Simulation summary

Within HISS, trigonal SrRu2O6 in P-31m, No. 162 is found to have a volume of 13.3 Å³ per atom. orthorhombic Hf2N2Se in Immm, No. 71 was studied in PBEsol, where its volume equals 17.1 Å³ per atom. orthorhombic RbCa2Cl5 in Immm, No. 71 (external pressure of 6 GPa) was studied in SCAN+rVV10, where its volume equals 23.0 Å³ per atom. rhombohedral NiB4 in R-3m, No. 166 was studied in HSE06, where its volume equals 7.2 Å³ per atom. Heusler NbCo2Al was studied in HSE06, where its volume equals 13.2 Å³ per atom. Within r²SCAN, tetragonal CaZn2GaAl in I-4m2, No. 119 is found to have a volume of 18.8 Å³ per atom. Within vdW-DF-cx, orthorhombic Cd4HgSeTe4 in Imm2, No. 44 is found to have a volume of 33.1 Å³ per atom. Cd3HgTe4 in R3m was studied in HSE06, where its volume equals 35.3 Å³ per atom. Within rev-vdW-DF2, tetragonal HfTiO4 in I41md, No. 109 (+1.2% axial strain in the [001] direction) is found to have a volume of 11.6 Å³ per atom. trigonal HfTiVN3 in P3m1, No. 156 (biaxially strained by -1.6% in the (0001) plane) was studied in r2SCAN+SOC, where its volume equals 9.8 Å³ per atom. tetragonal In5As4Sb in I-4m2, No. 119 (+1.6% axial strain in the [001] direction) was studied in PBEsol, where its volume equals 29.6 Å³ per atom. rhombohedral In4AlN2As3 in R3m, No. 160 was studied in PBEsol, where its volume equals 21.5 Å³ per atom. Within PBEsol, trigonal InAl3N2As2 in P3m1, No. 156 is found to have a volume of 17.4 Å³ per atom. tetragonal InAl2Sb3 in I-4m2, No. 119 was studied in r²SCAN, where its volume equals 31.3 Å³ per atom. Within PBEsol, monoclinic Na2In3Br5 in C2/m, No. 12 is found to have a volume of 30.9 Å³ per atom. Within PET-OMat-S (machine-learned potential), MgY2Cd in P4mm is found to have a volume of 27.3 Å³ per atom. Sc2CAs in P63/mmc was studied in r²SCAN, where its volume equals 16.3 Å³ per atom. Within BEEF-vdW, orthorhombic WSi2C3 in Imm2, No. 44 (+1.5% axial strain in the [001] direction) is found to have a volume of 11.4 Å³ per atom. Within MACE-MPA-0 (machine-learned potential), orthorhombic Zr3B4 in Immm, No. 71 is found to have a volume of 12.2 Å³ per atom. In3GaSe2S2 in R3m (-1.5% uniaxial strain along [11-20]) was studied in HSE06+D3(BJ), where its volume equals 25.3 Å³ per atom. tetragonal InGa2Al2As5 in I-4m2, No. 119 (-1.5% axial strain in the [110] direction) was studied in SevenNet-0 (machine-learned potential), where its volume equals 24.6 Å³ per atom. monoclinic Y4N2Br5Cl in Cm, No. 8 was studied in PET-OMAD-S (machine-learned potential), where its volume equals 24.9 Å³ per atom. Within SevenNet-0 (machine-learned potential), orthorhombic InHfF5 in Imm2, No. 44 (remark: doubtful) is found to have a volume of 21.9 Å³ per atom. Within optPBE-vdW, orthorhombic Sn2Ge4SiC in Fmm2, No. 42 is found to have a volume of 22.9 Å³ per atom.